Simulation summary

compound  case  theory  remark  Rice-Wang change in work of separation per solute atom, solute left in its as-cleaved position (negative if embrittling) [eV]
ruthenium at the Σ13 (510)[001] symmetric tilt boundary of body-centered cubic Mo  1 solute atom per 0.76 nm²  RPBE  only its sign in r2SCAN was checked against measurements  -0.26